Calculations on Sc₉Mg₃B₁₂F₂ [P31m, #157] with r²SCAN yield a net magnetic moment of 0.03 μB/atom.

Calculations on MnCo₂NiAl₄ [R3̄m, #166] with r²SCAN yield a net magnetic moment of 0.67 μB/atom.

With HSEsol, we obtain for Cu2ZnSnTeSe3 [Cm] a net magnetic moment of 0.00 μB/atom.

Calculations on Mg3ZnO4 [C2/m] with HSE06 yield a net magnetic moment of 0.00 μB/atom.

Calculations on Mg₁₄SnTe₁₆ [Imm2, #44] with r2SCAN+rVV10 yield a net magnetic moment of 0.00 μB/atom.

Calculations on Ba₂PbMoO₆ [P2₁/c, #14] with r2SCAN+rVV10 yield a net magnetic moment of 0.00 μB/atom.

With r²SCAN, we obtain for Y₃IrS₆ [Ia3̄, #206] a net magnetic moment of 0.00 μB/atom.

With r²SCAN, we obtain for ReB [Pnma, #62] a net magnetic moment of 0.00 μB/atom.

With r²SCAN, we obtain for Sc₁₄Al₅Hf₂N₁₂ [Pmma, #51] a net magnetic moment of 0.00 μB/atom.

With r2SCAN+rVV10, we obtain for Cs₃TaO₃(O₂) [Pnma, #62] a net magnetic moment of 0.00 μB/atom.

Calculations on NaNi₆In₁₃ [I4̄m2, #119] with r²SCAN yield a net magnetic moment of 0.00 μB/atom.

With r²SCAN, we obtain for CsPd₁₅B₂S₂ [C2, #5] a net magnetic moment of 0.00 μB/atom.

With r²SCAN, we obtain for TiNi6Si [Fm-3m] a net magnetic moment of 0.00 μB/atom.

Calculations on NaYGeS₃ [P2₁/m, #11] with r2SCAN+rVV10 yield a net magnetic moment of 0.00 μB/atom.

Calculations on Mg₉W₁₂(OH)₂S₂₄Br₁₆ [P3, #143] with r²SCAN yield a net magnetic moment of 0.00 μB/atom.

Calculations on Ni₃₇Os₂O₄₀ [P1, #1] with r2SCAN+U yield a net magnetic moment of 0.03 μB/atom.